elementary step Al(C₂H₅)₃Cl(ads) + Cu(ads) → Al(C₂H₅)₂Cl(ads) + Cu(C₂H₅)(ads) on θ-CuAl₂(001) with Al termination; harmonic transition-state theory on rev-vdW-DF2 (remark: this method missed its lab check on barriers; the surface itself rearranges; the path may rise further; only an estimate, as no saddle converged); log10 of the forward rate constant in s⁻¹ at 200 °C, per site at unit coverages: 8.3; log10 of the forward rate constant in s⁻¹ at 300 °C, per site at unit coverages: 9.1; log10 of the forward rate constant in s⁻¹ at 400 °C, per site at unit coverages: 9.6